AcCu$_{8}$In$_{7}$O$_{16}$ (Cmcm)
functional: hybrid DFT (HSE06)
net magnetization: 0.00 μ_B/atom

Sr$_{4}$Nb$_{4}$O$_{13}$(O$_{2}$) (P2$_{1}$), NM calculation
functional: DFT (r2SCAN)
volumetric mass density: 5.07 g cm⁻³
cohesive energy: 6.30 eV/atom